First-principles data

compound	case	method	remark	result
H at an interstitial site near the interface between (001)-oriented silicon and its SiO$_2$ overlayer in model 3	0.5 Å into the amorphous SiO2 from interface 1, bonded to 1 Si at charge +1, bonded to 1 Si at charge -1	HSE06	one site in one model; shallow levels aren't counted	stable charge across the gap of Si 1 e
cyclo[C(CH$_2$CH$_3$)(SiH)CHCHCHCH]* on Ni/Si-terminated NiSi(111)	-	RPBE//rev-vdW-DF2	the same calculation in rev-vdW-DF2 missed its lab check; the surface itself rearranges	formation energy (against CH4(g), SiH4(g) and H2(g)) 7.48 eV
entrance-channel complex of the gas-phase MoOCl$_4$ + SiH(OSiH$_3$)$_3$ → MoH(O)Cl$_3$ + SiCl(OSiH$_3$)$_3$ reaction	singlet; second reactant: a molecular model of a hydride; surface modeled: silica	ωB97X-D3(BJ)	-	Mo-Cl distance (bond that the reaction breaks) 2.29 Å; Mo-Cl Mayer bond order (bond that the reaction breaks) 1.05; Si-H distance (bond that the reaction breaks) 1.46 Å; Si-H Mayer bond order (bond that the reaction breaks) 0.99; Mo-H distance (bond that the reaction forms) 3.65 Å; Mo-H Mayer bond order (bond that the reaction forms) 0.00
alpha-cristobalite SiO$_2$ (101) surface, single silanol coverage 4.9 /nm²	reaction O-SiMe2(NMe2)* + H2O2 → O-SiMe2(OOH)* + HNMe2 (co-reactant's ligand exchange; following O-H* + SiMe2(NMe2)2 → O-SiMe2(NMe2)* + HNMe2; the grafted Si is bonded to one O of the surface), 1.63 nm² cell	transition-state theory on rev-vdW-DF2//r2SCAN+rVV10	r2SCAN+rVV10 missed its lab check on barriers; a higher saddle may lie on the way; a lower path may exist	log10 of the rate constant of crossing the barrier in s⁻¹ (from the adsorbed state, 100 °C) 1.6; log10 of the rate constant of crossing the barrier in s⁻¹ (from the adsorbed state, 200 °C) 3.9; log10 of the rate constant of crossing the barrier in s⁻¹ (from the adsorbed state, 300 °C) 5.4; log10 of the rate constant of crossing the barrier in s⁻¹ (from the adsorbed state, 400 °C) 6.4